Calculated properties

Crystal; Space group; System; Method; Volume [Å^3/atom]
Fr6Se2IBr; P-6m2; +1% biaxial strain in the (0001) plane; r2SCAN; 60.1
ordered Zn0.5Hg0.5S0.25Se0.5Te0.25; Pmm2, no. 25; -; Stillinger-Weber (force field); 25.9